Computed values

brannerite-type zinc metavanadate, (010)-plane biaxial strain: +3%; r²SCAN; energy relative to the unstrained cell 4.236 meV/atom
Al$_5$B$_2$P$_2$As$_5$ (R3m, no. 160), (0001)-plane biaxial strain: +1%; GFN1-xTB (tight binding); energy relative to the unstrained cell 1.924 meV/atom; mean in-plane stress, positive in tension 1.579 GPa
ordered Ba$_{0.25}$Ca$_{0.75}$GeO$_3$ (Pm, no. 6), (100)-plane biaxial strain: -3.6%; PET-OMat-S (machine-learned potential) (remark: doubtful); energy relative to the unstrained cell 33.34 meV/atom; mean in-plane stress, positive in tension -14.00 GPa
delafossite ScCuO$_2$ (R$\bar{3}$m, no. 166), (0001)-plane biaxial strain: +1.5%; CHGNet 0.3.0 (machine-learned potential); energy relative to the unstrained cell 3.308 meV/atom; mean in-plane stress, positive in tension 2.660 GPa
bismuth sesquioxide (P31c, no. 159), (0001)-plane biaxial strain: -3.6%; MACE-MPA-0 (machine-learned potential); energy relative to the unstrained cell 13.44 meV/atom; mean in-plane stress, positive in tension -3.974 GPa
CrCo$_2$PdN (P4/mmm, no. 123), under uniaxial strain of +2.4% in the [001] direction; r²SCAN (remark: doubtful: two programs disagree under PBEsol); energy relative to the unstrained cell 1.669 meV/atom; uniaxial stress, positive in tension 2.521 GPa
stannite copper cadmium germanium selenide (I$\bar{4}$2m, no. 121), (100)-plane biaxial strain: -1.5%; PBEsol+D3(BJ); energy relative to the unstrained cell 1.492 meV/atom; mean in-plane stress, positive in tension -0.824 GPa
SbGaO$_2$Se (P4mm, no. 99), (001)-plane biaxial strain: +0.75%; MACE-MPA-0 (machine-learned potential); energy relative to the unstrained cell 1.118 meV/atom; mean in-plane stress, positive in tension 1.395 GPa
CdSnZn2Te4 (I-4), +1.5% biaxial strain in the (001) plane, other dimensions held; r²SCAN; energy relative to the unstrained cell 3.808 meV/atom; mean in-plane stress, positive in tension 1.249 GPa
zinc-blende SiGe (F-43m), +1% uniaxial strain along [001]; PET-OMat-S (machine-learned potential); energy relative to the unstrained cell 0.751 meV/atom; uniaxial stress, positive in tension 1.063 GPa
ordered Zr$_2$FePtSb$_{0.5}$As$_{1.5}$ (C2, no. 5), (100)-plane biaxial strain: -4.5%; PET-MAD-S 1.6 (machine-learned potential); energy relative to the unstrained cell 58.73 meV/atom; mean in-plane stress, positive in tension -11.55 GPa
Mg$_2$LaAs$_2$ (P$\bar{3}$m1, no. 164), (0001)-plane biaxial strain: +3%; mBEEF (remark: doubtful); energy relative to the unstrained cell 14.62 meV/atom
Te3As4 (R-3m), -3% uniaxial strain along [0001]; r2SCAN+D3(BJ); energy relative to the unstrained cell 2.569 meV/atom; uniaxial stress, positive in tension -1.067 GPa
Na4MgSi2Se6 (C2), -3% uniaxial strain along [100]; PET-OMat-S (machine-learned potential); energy relative to the unstrained cell 3.661 meV/atom; uniaxial stress, positive in tension -1.606 GPa
hexagonal germanium(IV) oxide, under uniaxial strain of -2% in the [0001] direction; AM05; energy relative to the unstrained cell 1.616 meV/atom; uniaxial stress, positive in tension -1.946 GPa
L10 AuCu, (100)-plane biaxial strain: -3%; r²SCAN (remark: doubtful); energy relative to the unstrained cell 7.007 meV/atom
ordered Ge$_{0.75}$Si$_{0.25}$ (C2/m, no. 12), +1.5% [100] uniaxial strain, lateral dimensions fixed; Tersoff (force field); energy relative to the unstrained cell 2.575 meV/atom; uniaxial stress, positive in tension 2.478 GPa
TiAl3-type TaPd$_3$, +1% biaxial strain in (110), no Poisson relaxation; SevenNet-l3i5 (machine-learned potential); energy relative to the unstrained cell 4.296 meV/atom; mean in-plane stress, positive in tension 4.307 GPa
iron hemiboride (I4/mcm, no. 140), +2.4% biaxial strain in (001), no Poisson relaxation; SevenNet-0 (machine-learned potential); energy relative to the unstrained cell 17.55 meV/atom; mean in-plane stress, positive in tension 12.30 GPa
SnGeSeTe (Pm), -1.5% biaxial strain in the (001) plane; r2SCAN+rVV10; energy relative to the unstrained cell 3.341 meV/atom; mean in-plane stress, positive in tension -1.218 GPa
HfNiAl (P$\bar{6}$2m, no. 189), under uniaxial strain of -3.6% in the [1$\bar{1}$00] direction; CHGNet 0.3.0 (machine-learned potential); energy relative to the unstrained cell 2.512 meV/atom; uniaxial stress, positive in tension -1.558 GPa
In5SnSb2AsTe (P1), +3% biaxial strain in the (001) plane; BEEF-vdW; energy relative to the unstrained cell 10.45 meV/atom; mean in-plane stress, positive in tension 1.510 GPa
La2Pd2Ag (Cmmm), -3% biaxial strain in the (001) plane, other dimensions held; CHGNet 0.3.0 (machine-learned potential); energy relative to the unstrained cell 22.95 meV/atom; mean in-plane stress, positive in tension -5.353 GPa
A15 V$_3$Co, under uniaxial strain of +3% in the [110] direction; PET-OMat-S (machine-learned potential); energy relative to the unstrained cell 7.748 meV/atom; uniaxial stress, positive in tension 6.755 GPa